{"formula": "Li2RbPS4", "sg": "I-42m", "xc": "DD-RSH-CAM", "calculated bandgap energy [eV]": 4.7}
{"formula": "MgZr2Zn", "sg": "P4mm", "xc": "DFT-r2SCAN", "crystallographic density Dx [g/cm3]": 5.516, "mean nearest-neighbour (NN) spacing [angstrom]": 2.924, "lattice parameter along the a axis [angstrom]": 3.127, "c-axis length [angstrom]": 8.380, "mean radius of the first coordination shell around the zirconium site [angstrom]": 3.160}